Calculated properties

compound	space group	theory	density of states within about 0.4 eV of the Fermi level [states/eV per atom]
Ta4MoSi3C8	P3m1	DFT-r2SCAN	0.403